First-principles data

MoAl (space group Fd-3m), point defect Zn_Al, 1 in 16 | HSEsol | density of states within about 0.4 eV of the Fermi energy 0.301 states/eV per atom
La3Rh2In3 (space group C2/m), (010) face, 4.8 Å film | hybrid DFT (HSE06) | density of states within about 0.2 eV of the Fermi energy 0.723 states/eV per atom
ordered CuSn0.75Si0.25P2 (space group C2) | WC | density of states within about 0.4 eV of the Fermi energy 0.445 states/eV per atom
beta-TaNO (space group P2_1/c), point defect Lu_Ta, 25% Lu | RS-DDH (remark: doubtful: the moment doesn't fit the electron count, so bands are partly filled on this k-mesh) | calculated largest E_g near the Fermi energy 0.800 eV | calculated HOMO-LUMO gap 0.000 eV | cell spin magnetic moment 0.667 μ_B | maximum local spin moment 0.286 μ_B; vs measured: undoped TaNO (P21/c): band gap = 2.5 eV
Cd5ZnS4Se2 (space group P1), point defect Br_S (site 1 of 4), 1 in 8 | hybrid DFT (HSE06) | substitutional energy 1.3 eV
TiZr4In (space group P2/m) | DFT (PBEsol) | calculated band-gap energy 0.0 eV
HfTiV2Ge2 (space group I4mm) | DFT (PBEsol) | density of states within about 0.4 eV of the Fermi energy 0.607 states/eV per atom
CaCuSn (space group P-62m) | vdW-DF3-opt2 (remark: doubtful: it includes the strain energy of another functional's geometry) | ΔE_f -0.4 eV/atom
Cu6Zn (space group R-3), point defect Cd_Zn, 1 in 4 | r2SCAN+SOC | density of states within about 0.4 eV of the Fermi energy 0.290 states/eV per atom
ZrNb2CN2 (space group P-3m1), (10-10) face, 10.9 Å film | r2SCAN+SOC (remark: doubtful: it includes the strain energy of another functional's geometry) | surface energy per unit area 2.3 J m⁻²
ordered Ga0.75Al0.25P (space group P3m1), neutral point defect Ga_P (site 3 of 8), 48-atom cell | DFT (LDA) | maximum local spin moment 0.000 μ_B
NbVGe2Sb2 (space group P4mm), point defect Ti_Nb, 1 in 4 | MS-PBEl (remark: doubtful: it includes the strain energy of another functional's geometry) | substitutional energy -0.3 eV
MgMnPd14 (space group P4/mmm), neutral point defect Va_Pd (site 5 of 5), 32-atom cell | DFT (r2SCAN) | density of states within about 0.4 eV of the Fermi energy 1.065 states/eV per atom | spin polarization near the Fermi level -11.17 % | maximum local spin moment 4.306 μ_B
gadolinium titanate pyrochlore, point defect Hf_Ti, 1 in 8 | M06-SX | cell spin magnetic moment 56 μ_B | maximum local spin moment 6.888 μ_B
PdAg3 (space group P6_3/mmc) | MS-B86bl | density of states within about 0.4 eV of the Fermi energy 0.294 states/eV per atom
L12 TaCo3, point defect Ca_Ta, 1 in 8 | DFT (r2SCAN) | lattice parameter along the a axis 3.617 Å | avg. dopant–NN distance (12 neighbors) 2.628 Å | per-atom volume change ΔV/V_0 1.375 %